Calculations on PtTiSi2 [Pmmm, No. 47] (-2% uniaxial strain parallel to [010]) with PBEsol yield an average DOS within approximately ±0.2 eV of the Fermi level of 0.543 states/eV per atom, an average Fermi velocity of 4.633 10⁵ m/s, an E_strained − E_unstrained of 0.862 meV per atom and a uniaxial stress (tension positive) of -0.759 GPa.